Simulation summary

With rev-vdW-DF2, we obtain for the band of the torsion of OH bonded to Si (one mode per cell) at the reacting site after the step O-H* + Hf(OiPr)4 → O-Hf(OiPr)3* + iPrOH on Q³ α-cristobalite SiO2(101) surface (4.9 SiOH nm⁻²) (lateral cell size 1.6 nm²) (remark: not checked against measurements; the product may have lower forms) an infrared intensity per cell for polarization perpendicular to the surface of 1.8 km/mol.